First-principles data

With PBEsol, we obtain for the H_i–Ta_Mo center in 2H-MoS2 (space group P6_3/mmc, no. 194) (2H, measured lattice constants, charge state 0, point group C2v) an average H–Mo bond length over 2 bonds to the defect H of 1.832 Å.